## Al2VO5 (Cmcm)
G₀W₀@HSE06 results
spin-conserving Eg^dir (G0W0/HSE06): 2.85 eV
exchange splitting of the conduction band minimum from G0W0 on top of HSE06: 0.67 eV
bandgap from single-shot GW on top of HSE06: 2.83 eV
VBM spin splitting (G0W0, HSE06 starting point): 1.83 eV

## MgMo2O4 (Fd-3m)
G₀W₀@HSE06 results
spin-conserving Eg^dir (G0W0/HSE06): 3.13 eV
exchange splitting of the conduction band minimum from G0W0 on top of HSE06: 0.00 eV
bandgap from single-shot GW on top of HSE06: 3.13 eV
VBM spin splitting (G0W0, HSE06 starting point): 0.00 eV

## ZrMoO4 (I41/amd)
G₀W₀@HSE06 results
spin-conserving Eg^dir (G0W0/HSE06): 3.80 eV
exchange splitting of the conduction band minimum from G0W0 on top of HSE06: 0.28 eV
bandgap from single-shot GW on top of HSE06: 3.20 eV
VBM spin splitting (G0W0, HSE06 starting point): 1.38 eV

## Li3CrO4 (Pmn21)
G₀W₀@HSE06 results
spin-conserving Eg^dir (G0W0/HSE06): 3.34 eV
exchange splitting of the conduction band minimum from G0W0 on top of HSE06: 0.71 eV
bandgap from single-shot GW on top of HSE06: 3.22 eV
VBM spin splitting (G0W0, HSE06 starting point): 2.41 eV

## SnV3O8 (P1)
G₀W₀@HSE06 results
spin-conserving Eg^dir (G0W0/HSE06): 2.54 eV
exchange splitting of the conduction band minimum from G0W0 on top of HSE06: 0.29 eV
bandgap from single-shot GW on top of HSE06: 2.50 eV
VBM spin splitting (G0W0, HSE06 starting point): 1.55 eV

## CuMnVO4 (Cmcm)
G₀W₀@HSE06 results
spin-conserving Eg^dir (G0W0/HSE06): 2.58 eV
exchange splitting of the conduction band minimum from G0W0 on top of HSE06: 0.00 eV
bandgap from single-shot GW on top of HSE06: 2.45 eV
VBM spin splitting (G0W0, HSE06 starting point): 0.00 eV

## iron monoxide (C2/c)
G₀W₀@HSE06 results
spin-conserving Eg^dir (G0W0/HSE06): 2.39 eV
exchange splitting of the conduction band minimum from G0W0 on top of HSE06: 0.00 eV
bandgap from single-shot GW on top of HSE06: 2.39 eV
VBM spin splitting (G0W0, HSE06 starting point): 0.00 eV

## SrMnF5 (C2/c)
G₀W₀@HSE06 results
spin-conserving Eg^dir (G0W0/HSE06): 6.68 eV
exchange splitting of the conduction band minimum from G0W0 on top of HSE06: 0.00 eV
bandgap from single-shot GW on top of HSE06: 6.57 eV
VBM spin splitting (G0W0, HSE06 starting point): 0.00 eV

## MnBO3 (C2/c)
G₀W₀@HSE06 results
spin-conserving Eg^dir (G0W0/HSE06): 3.00 eV
exchange splitting of the conduction band minimum from G0W0 on top of HSE06: 1.93 eV
bandgap from single-shot GW on top of HSE06: 2.87 eV
VBM spin splitting (G0W0, HSE06 starting point): 1.46 eV

## Cu(AsF6)F (Imma)
G₀W₀@HSE06 results
spin-conserving Eg^dir (G0W0/HSE06): 8.22 eV
exchange splitting of the conduction band minimum from G0W0 on top of HSE06: 0.00 eV
bandgap from single-shot GW on top of HSE06: 8.21 eV
VBM spin splitting (G0W0, HSE06 starting point): 0.00 eV